compound, space group, system, theory, result
GdAlWO₆, P3̄1c, -, DFT-HSE06, ΔHf -2.9 eV atom⁻¹
CdTeO3, Pnma, -, r²SCAN+rVV10, incompressibility 88 GPa
W₂FeCoSi₂, Ama2, no spin, DFT-r2SCAN, crystal density 12.40 g cm⁻³; E_coh 6.03 eV atom⁻¹; DOS at the Fermi level 0.722 per eV per atom
Co₃Be₂P, P3̄m1, -, DFT-PBE, V/N 9 A^3/atom